We ran PBEsol on TaMo$_{3}$ (P4/mmm, #123) (lattice parameters set to WMo$_{3}$ values) and found that its mean distance to the nearest neighbour is 2.708 Å and its mean distance from the Ta site to its 8 nearest neighbours is 2.737 Å.

When ZrO2 (P42/nmc) (+3% uniaxial strain along [001], other dimensions held) is calculated with PBEsol, the mean distance to the nearest neighbour is 2.067 Å, the shortest distance from O to its first shell of neighbours is 2.067 Å and the longest distance from O to its first shell of neighbours is 2.067 Å.

We ran PBE on TiPtSi (Pnma, #62) (ε$_{biax}$ = +1.6% in the (001) plane, all other strains zero) and found that its mean distance to the nearest neighbour is 2.502 Å, its shortest distance from Ti to its first shell of neighbours is 2.667 Å and its longest distance from Ti to its first shell of neighbours is 3.423 Å.

When Bi$_{4}$Te$_{2}$Se (R$\bar{3}$m, #166) (under uniaxial strain of +1.6% in the [1$\bar{1}$00] direction, other dimensions fixed) is calculated with PBE+D3(BJ), the mean distance to the nearest neighbour is 3.073 Å, the shortest distance from Bi to its first shell of neighbours is 3.054 Å and the longest distance from Bi to its first shell of neighbours is 3.118 Å.

We ran PBEsol on RhAuPb4 (I422) (+1.6% uniaxial strain along [110], other dimensions held) and found that its mean distance to the nearest neighbour is 2.966 Å, its shortest distance from Au to its first shell of neighbours is 2.887 Å and its longest distance from Au to its first shell of neighbours is 3.017 Å.

We ran PBEsol on Li$_{2}$Ni$_{3}$SbO$_{8}$ (R$\bar{3}$m, #166) (ε$_{biax}$ = +4.5% in the (0001) plane, all other strains zero) and found that its mean distance to the nearest neighbour is 2.000 Å, its shortest distance from Sb to its first shell of neighbours is 2.023 Å and its longest distance from Sb to its first shell of neighbours is 2.023 Å.

When Ta$_{6}$NbC$_{7}$ (Immm, #71) (ε$_{biax}$ = +2% in the (010) plane, all other strains zero) is calculated with r²SCAN, the mean distance to the nearest neighbour is 2.235 Å, the shortest distance from Ta to its first shell of neighbours is 2.235 Å and the longest distance from Ta to its first shell of neighbours is 2.286 Å.

When Ni$_{3}$Sb (Fm$\bar{3}$m, #225) (lattice parameters set to Ni$_{3}$Al values) is calculated with PBE, the mean distance to the nearest neighbour is 2.455 Å and the mean distance from the Sb site to its 8 nearest neighbours is 2.455 Å.

We ran PBEsol on NbZrO$_{4}$ (P4/mmm, #123) (under uniaxial strain of +3.6% in the [110] direction, other dimensions fixed) and found that its mean distance to the nearest neighbour is 2.183 Å, its shortest distance from O to its first shell of neighbours is 2.177 Å and its longest distance from O to its first shell of neighbours is 2.602 Å.

We ran PBEsol on an isolated sheet of TiGePTe$_{2}$ (in-plane ε$_{xx}$ = ε$_{yy}$ = +1%) and found that its mean distance to the nearest neighbour is 2.653 Å, its height between the outermost atoms is 6.782 Å, its shortest distance from Ge to its first shell of neighbours is 2.700 Å and its longest distance from Ge to its first shell of neighbours is 2.805 Å.

When InGaSc₂N₄ (P4̄2m) (on the lattice of InGaAl2N4) is calculated with PBE, the mean distance to the nearest neighbour is 1.944 Å and the mean distance from the Sc site to its 4 nearest neighbours is 2.001 Å.

When Cd$_{4}$Fe$_{4}$CO (Pmmm, #47) (lattice parameters set to Mn$_{4}$Fe$_{4}$CO values) is calculated with PBEsol, the mean distance to the nearest neighbour is 2.030 Å and the mean distance from the Cd site to its 2 nearest neighbours is 1.887 Å.

We ran PBEsol on Sc2PtCdZn2 (Amm2) (+2.4% shear strain between [100] and [010]) and found that its mean distance to the nearest neighbour is 2.676 Å, its shortest distance from Zn to its first shell of neighbours is 2.556 Å and its longest distance from Zn to its first shell of neighbours is 3.174 Å.

We ran PBE on Hf$_{2}$Zr$_{5}$N$_{7}$ (R$\bar{3}$m, #166) (ε$_{biax}$ = -2.25% in the (0001) plane, all other strains zero) and found that its mean distance to the nearest neighbour is 2.246 Å, its shortest distance from Zr to its first shell of neighbours is 2.257 Å and its longest distance from Zr to its first shell of neighbours is 2.285 Å.

We ran PBE on Ga4As3Sb (Amm2) (on the lattice of In4As3Sb) and found that its mean distance to the nearest neighbour is 2.682 Å and its mean distance from the Ga site to its 4 nearest neighbours is 2.722 Å.

We ran PBEsol on ZrSi$_{3}$C$_{4}$ (P3m1, #156) (lattice parameters set to TiSi$_{3}$C$_{4}$ values) and found that its mean distance to the nearest neighbour is 1.894 Å and its mean distance from the Zr site to its 4 nearest neighbours is 2.071 Å.

When KSbS2 (C2/c) (+2.25% shear strain between [001] and [010]) is calculated with r²SCAN, the mean distance to the nearest neighbour is 2.631 Å, the shortest distance from K to its first shell of neighbours is 3.210 Å and the longest distance from K to its first shell of neighbours is 3.248 Å.

We ran PBE on CdHg$_{4}$Se$_{5}$ (I$\bar{4}$m2, #119) (lattice parameters set to CdHg$_{4}$S$_{5}$ values) and found that its mean distance to the nearest neighbour is 2.590 Å and its mean distance from the Se site to its 4 nearest neighbours is 2.592 Å.

We ran PBE on LiCaAlP$_{2}$ (Pmmm, #47) (ε$_{biax}$ = -2.25% in the (001) plane, all other strains zero) and found that its mean distance to the nearest neighbour is 2.524 Å, its shortest distance from Al to its first shell of neighbours is 2.415 Å and its longest distance from Al to its first shell of neighbours is 2.415 Å.

When Mn3Ru3In2C2 (P4mm) (+2.4% shear strain between [001] and [110]) is calculated with PBEsol, the mean distance to the nearest neighbour is 2.129 Å, the shortest distance from Ru to its first shell of neighbours is 1.976 Å and the longest distance from Ru to its first shell of neighbours is 2.087 Å.

We ran r²SCAN on Cd$_{2}$YCP (P4mm, #99) (lattice parameters set to Mg$_{2}$YCP values) and found that its mean distance to the nearest neighbour is 2.323 Å and its mean distance from the Cd site to its 2 nearest neighbours is 2.142 Å.

When an isolated sheet of CoBrCl is calculated with PBEsol, the mean distance to the nearest neighbour is 2.430 Å, the height between the outermost atoms is 2.991 Å, the lattice constant a is 3.529 Å, the lattice constant b is 6.065 Å and the mean distance from the Co site to its 4 nearest neighbours is 2.424 Å.

We ran PBEsol on GaAlSb2 (R3m) (-2.25% uniaxial strain along [0001], other dimensions held) and found that its mean distance to the nearest neighbour is 2.627 Å, its shortest distance from Ga to its first shell of neighbours is 2.618 Å and its longest distance from Ga to its first shell of neighbours is 2.642 Å.

We ran PBEsol on an isolated sheet of InS (+0.75% in-plane uniaxial strain perpendicular to the shortest lattice vector) and found that its mean distance to the nearest neighbour is 2.515 Å, its height between the outermost atoms is 5.144 Å, its shortest distance from In to its first shell of neighbours is 2.515 Å, its longest distance from In to its first shell of neighbours is 2.770 Å and its transverse strain in the plane is -0.219 %.

When an isolated sheet of GaTe (in-plane ε$_{xx}$ = ε$_{yy}$ = +1.5%) is calculated with PBEsol, the mean distance to the nearest neighbour is 2.555 Å, the height between the outermost atoms is 4.917 Å, the shortest distance from Te to its first shell of neighbours is 2.681 Å and the longest distance from Te to its first shell of neighbours is 2.681 Å.

When Ta$_{2}$WS$_{6}$ (Cm, #8) (ε$_{biax}$ = +2.25% in the (001) plane, all other strains zero) is calculated with PBE+D3(BJ), the mean distance to the nearest neighbour is 2.443 Å, the shortest distance from W to its first shell of neighbours is 2.433 Å and the longest distance from W to its first shell of neighbours is 2.436 Å.

We ran PBEsol on La$_{2}$AuAgAl$_{6}$ (P4mm, #99) (under uniaxial strain of +2% in the [010] direction, other dimensions fixed) and found that its mean distance to the nearest neighbour is 2.678 Å, its shortest distance from Al to its first shell of neighbours is 2.499 Å and its longest distance from Al to its first shell of neighbours is 2.723 Å.

When Li$_{2}$NiTiS$_{4}$ (P2/m, #10) (under uniaxial strain of +2% in the [001] direction, other dimensions fixed) is calculated with PBEsol, the mean distance to the nearest neighbour is 2.373 Å, the shortest distance from Li to its first shell of neighbours is 2.494 Å and the longest distance from Li to its first shell of neighbours is 2.971 Å.

When BaSrIn$_{2}$O$_{5}$ (Cc, #9) (under uniaxial strain of +1.5% in the [100] direction, other dimensions fixed) is calculated with PBE, the mean distance to the nearest neighbour is 2.220 Å, the shortest distance from In to its first shell of neighbours is 2.053 Å and the longest distance from In to its first shell of neighbours is 2.396 Å.

When Zr$_{2}$HfN$_{3}$ (Immm, #71) (lattice parameters set to Zr$_{2}$TiN$_{3}$ values) is calculated with PBEsol, the mean distance to the nearest neighbour is 2.213 Å and the mean distance from the Hf site to its 6 nearest neighbours is 2.206 Å.

When HgSe (P3$_{2}$21, #154) is calculated with PBE, the mean distance to the nearest neighbour is 2.530 Å, the lattice constant c is 9.972 Å and the mean distance from the Se site to its 2 nearest neighbours is 2.530 Å.

When B20 CoSi (ε$_{biax}$ = +3.6% in the (001) plane, all other strains zero) is calculated with PBEsol, the mean distance to the nearest neighbour is 2.319 Å, the shortest distance from Co to its first shell of neighbours is 2.319 Å and the longest distance from Co to its first shell of neighbours is 2.774 Å.